Simulation summary

formula & system & functional & remark & lowest single-hop barrier, charge +2, vacancy moving [eV] \\
\hline
an O vacancy in amorphous InGaZnO4 & mean over sites & HISS & a learned potential made the glass; not checked against measurements & 0.71 \\